| Compound | Space group | Method | Result |
|---|---|---|---|
| monoclinic MgHgPO₄ | C2/c, #15 | DFT-HSE06 | calculated lowest direct bandgap 4.17 eV |
| orthorhombic KTaSiO₅ | Pna2₁, #33 | DFT-HSE06 | calculated lowest direct bandgap 5.79 eV |
| KNa7Be4I16 | P-1 | DFT-HSE06 | calculated lowest direct bandgap 5.03 eV; calculated fundamental gap including spin–orbit effects 4.69 eV |
| monoclinic LiF₂ | C2/m, #12 | DFT-HSE06 | calculated lowest direct bandgap 4.89 eV |